At the HSE06 hybrid DFT level, a F substitutional on O neighboring a F substitutional on O in alpha-quartz GeO<sub>2</sub> (charge -1, spin 1/2, about C1 symmetry, nucleus: Ge with 3 O at 1.81 to 1.82 Å and 1 Ge at 2.67 Å, 2.67 Å from the atom with the most spin) (remark: this charge is never the stable one; the isotropic part lacks core polarization) shows a ⁷³Ge principal hyperfine coupling constant of smallest magnitude of -626 MHz, a ⁷³Ge A-tensor principal component (second largest in magnitude) of -627 MHz and a ⁷³Ge A-tensor eigenvalue of largest magnitude of -653 MHz.

At the HSE06 hybrid DFT level, a Ge substitutional on Al neighboring a Hf substitutional on Al in wurtzite AlN (P6<sub>3</sub>mc) (charge -1, spin 1/2, about Cs symmetry, nucleus: Ge with 3 N at 1.99 to 2.00 Å and 1 Hf at 2.59 Å, part of the defect, 2.59 Å from the atom with the most spin) (remark: the isotropic part lacks core polarization) shows a ⁷³Ge principal hyperfine coupling constant of smallest magnitude of 62.9 MHz, a ⁷³Ge A-tensor principal component (second largest in magnitude) of 78.3 MHz and a ⁷³Ge A-tensor eigenvalue of largest magnitude of 82.7 MHz.

At the HSE06 hybrid DFT level, a vacancy of Ge next to interstitial H in diamond-cubic Ge (Fd-3m) (at the measured lattice, charge -2, spin 1/2, about Cs symmetry, nucleus: Ge with 4 Ge at 2.45 to 2.46 Å, 4.31 Å from the atom with the most spin, mean of 2 alike) (remark: probably depends on the cell's size; sensitive to the k-mesh; the isotropic part lacks core polarization) shows a ⁷³Ge principal hyperfine coupling constant of smallest magnitude of -2.93 MHz, a ⁷³Ge A-tensor principal component (second largest in magnitude) of -2.99 MHz and a ⁷³Ge A-tensor eigenvalue of largest magnitude of -6.11 MHz.

According to HSE06 hybrid DFT, a Ca substitutional on Al neighboring a Ge substitutional on Al in α-Al<sub>2</sub>O<sub>3</sub> (charge +2, spin 1, about C1 symmetry, nucleus: Ge with 6 O at 1.87 to 1.93 Å, part of the defect, 5.3 Å from the atom with the most spin) (remark: the isotropic part lacks core polarization) has a ⁷³Ge principal hyperfine coupling constant of smallest magnitude of 0.09 MHz, a ⁷³Ge A-tensor principal component (second largest in magnitude) of 0.12 MHz and a ⁷³Ge A-tensor eigenvalue of largest magnitude of 0.15 MHz.

At the HSE06 hybrid DFT level, an Ag substitutional on Si in zinc-blende SiGe (an ordered alloy, charge -2, spin 1/2, about C1 symmetry, nucleus: Ge with 3 Si at 2.37 to 2.39 Å and 1 Ag at 2.49 Å, with the most spin) (remark: the isotropic part lacks core polarization) shows a ⁷³Ge principal hyperfine coupling constant of smallest magnitude of -75.8 MHz, a ⁷³Ge A-tensor principal component (second largest in magnitude) of -76.3 MHz and a ⁷³Ge A-tensor eigenvalue of largest magnitude of -119 MHz.